DFT results

crystal & symmetry & case & functional & remark & result \\
\hline
SbSO & I4/mmm & -2% uniaxial strain along [110] & HISS & doubtful & calculated band gap 0.69 eV \\
CaPdSiN & P4/nmm & - & PBEsol+DMFT & - & largest lasting moment of a d shell in the paramagnet 0.013 μB; largest instantaneous moment of a d shell 0.667 μB; mass enhancement of the quasiparticles 1.004 \\
TaNi5 & Cmmm & - & r²SCAN & - & density of states within about 0.2 eV of the Fermi level 0.792 states/eV per atom \\
trigonal RuIr$_2$ & P$\bar{3}$m1 & - & r²SCAN & - & resistivity from phonons at 300 K (in the basal plane) 6.645 μΩ cm; resistivity from phonons at 300 K (along c) 9.040 μΩ cm; electron-phonon coupling constant λ 0.550; electrons' mean free path at 300 K 6.358 nm \\
rhombohedral Ga$_4$AlBN$_6$ & R3 & P = 4 GPa & GGA-PBEsol & - & volume 10.0 Å³ per atom \\
SiO2 & C2221 & +1.2% shear strain between [100] and [010] & r²SCAN & - & energy relative to the unstrained cell 0.104 meV/atom; shear stress 0.206 GPa \\
TiSi3C4 & Amm2 & - & GFN1-xTB (tight binding) & - & volume 11.3 Å³ per atom \\
tetragonal Hf$_2$Si$_2$SeS & P4mm & - & PET-OMAD-S (machine-learned potential) & - & energy of formation -1.16 eV per atom \\
tetragonal Hg$_2$SSe & P$\bar{4}$m2 & - & CAM-B3LYP & - & calculated smallest direct gap 2.374 eV \\
ScPtZn & P-62m & - & PET-MAD-S 1.6 (machine-learned potential) & without LO-TO splitting & top optical phonon 236 cm⁻¹ \\
tetragonal NbVAl$_2$ & I4/mmm & - & HSE & - & density of states within about 0.2 eV of the Fermi level 0.427 states/eV per atom; mean Fermi velocity 5.719 10⁵ m/s \\
rhombohedral LuAgSSe & R$\bar{3}$m & (11$\bar{2}$0)-plane biaxial strain: -1.5% & GGA-PBEsol & - & volume 21.4 Å³ per atom \\